Calculated properties

When HfZrTi2N4 (P2/m) (2 + 2 superlattice) is calculated with DFT-r2SCAN, the average volume per atom is 10.8 Å³ per atom.
When orthorhombic Mg₂Zn₂SSe₂Te (No. 42) (1 + 1 superlattice) is calculated with WC, the computed energy gap is 1.55 eV.
When monoclinic Sn₂STe (No. 6) is calculated with DFT-PBEsol, the computed energy gap is 0.26 eV.
When cubic CsSnBr₃ (No. 221) is calculated with DFT-PBE, the hole effective mass (harmonic mean over directions) is 0.064 m₀.
When α-BiFeO₃ is calculated with AM05 (remark: not the ground state), the magnetic moment per atom is 0.65 μB/atom. Experiment gives BiFeO3 (perovskite) a saturation moment per atom of 0.01 μB (in a saturating field, 5 K, weak ferromagnetism of canted antiferromagnet, epitaxial film, SQUID magnetometry).
We ran SCAN on Bi4O4TeS (P4/mmm) (1 + 1 superlattice) and found that its computed energy gap is 0.00 eV.
We ran DFT-PBE on rhombohedral Sb₂FeGaO₆ (No. 146) (remark: not the ground state) and found that its average volume per atom is 13.5 Å³ per atom.
We ran DFT (LDA) on a sheet of InGaS2 (two layers, parallel, S over a hollow) (remark: doubtful) and found that its EA is 4.55 eV.